DFT results

CaSO$_{4}$·2H$_{2}$O gypsum | r2SCAN+rVV10 shifted to the HSE06 gap | refractive index at long wavelengths: 1.56 | electronic permittivity: 2.42 | refractive index at 589 nm: 1.57 | birefringence at long wavelengths: 0.015 | birefringence at 589 nm: 0.015 | Abbe number: 85 [experiment: refractive index 1.5226 (at 589 nm), size of the birefringence 0.01 (gypsum, single crystal, average value for the natural mineral)]
triclinic C$_{12}$H$_{18}$Cl$_{3}$NO$_{2}$Si$_{2}$Ti (space group P$\bar{1}$, No. 2) | r2SCAN+rVV10 shifted to the HSE06 gap | refractive index at long wavelengths: 1.75 | electronic permittivity: 3.06 | refractive index at 589 nm: 1.80 | birefringence at long wavelengths: 0.067 | birefringence at 589 nm: 0.077 | Abbe number: 19
hexagonal BaFe$_{12}$O$_{19}$ (space group P6$_{3}$/mmc, No. 194) | r2SCAN+U shifted to the HSE06 gap | refractive index at long wavelengths: 2.28 | electronic permittivity: 5.18 | refractive index at 589 nm: 2.41 | birefringence at long wavelengths: 0.085 | birefringence at 589 nm: 0.098 | Abbe number: 12
hexagonal CsAgBrF (space group P6$_{3}$mc, No. 186) | r2SCAN+rVV10 shifted to the HSE06 gap | refractive index at long wavelengths: 1.74 | electronic permittivity: 3.01 | refractive index at 589 nm: 1.78 | birefringence at long wavelengths: 0.113 | birefringence at 589 nm: 0.138 | Abbe number: 23
triclinic Zn$_{9}$Mn$_{3}$(PO$_{4}$)$_{8}$ (space group P$\bar{1}$, No. 2) | r2SCAN+U shifted to the HSE06 gap | refractive index at long wavelengths: 1.65 | electronic permittivity: 2.71 | refractive index at 589 nm: 1.66 | birefringence at long wavelengths: 0.034 | birefringence at 589 nm: 0.036 | Abbe number: 65
Cs2Pb2Cl5F (space group Amm2) | r2SCAN+rVV10 shifted to the HSE06 gap | refractive index at long wavelengths: 1.90 | electronic permittivity: 3.61 | refractive index at 589 nm: 1.98 | birefringence at long wavelengths: 0.141 | birefringence at 589 nm: 0.182 | Abbe number: 14
La3BiTe3 (space group R-3) | r2SCAN shifted to the HSE06 gap + spin-orbit coupling | refractive index at long wavelengths: 3.47 | electronic permittivity: 12.0 | refractive index at 589 nm: 3.66 | birefringence at long wavelengths: 0.195 | birefringence at 589 nm: 0.010 | onset of direct absorption at 1 per μm: 0.76 eV
monoclinic LiFeSiO$_{4}$ (space group Pc, No. 7) | r2SCAN+U shifted to the HSE06 gap | refractive index at long wavelengths: 1.72 | electronic permittivity: 2.97 | refractive index at 589 nm: 1.76 | birefringence at long wavelengths: 0.066 | birefringence at 589 nm: 0.075 | Abbe number: 28
monoclinic Rb$_{2}$K$_{3}$TlBr$_{6}$ (space group C2/m, No. 12) | r2SCAN+rVV10 shifted to the HSE06 gap | refractive index at long wavelengths: 1.71 | electronic permittivity: 2.91 | refractive index at 589 nm: 1.74 | birefringence at long wavelengths: 0.006 | birefringence at 589 nm: 0.007 | Abbe number: 28
β-FePO$_{4}$ | r2SCAN+U shifted to the HSE06 gap | refractive index at long wavelengths: 1.64 | electronic permittivity: 2.70 | refractive index at 589 nm: 1.69 | birefringence at long wavelengths: 0.014 | birefringence at 589 nm: 0.016 | Abbe number: 19 [experiment: FePO4 (heterosite, Pnma): refractive index 1.89 (at 589 nm, middle principal value, natural mineral, may contain Mn)]
KLu2F7 (space group Cmmm) | r2SCAN shifted to the HSE06 gap | refractive index at long wavelengths: 1.45 | electronic permittivity: 2.09 | refractive index at 589 nm: 1.45 | birefringence at long wavelengths: 0.003 | birefringence at 589 nm: 0.003 | Abbe number: 110
monoclinic Bi$_{3}$CuS$_{5}$ (space group C2/m, No. 12) | r2SCAN shifted to the HSE06 gap | refractive index at long wavelengths: 3.66 | electronic permittivity: 13.4 | refractive index at 589 nm: 4.50 | birefringence at long wavelengths: 0.231 | birefringence at 589 nm: 0.687 | onset of direct absorption at 1 per μm: 0.83 eV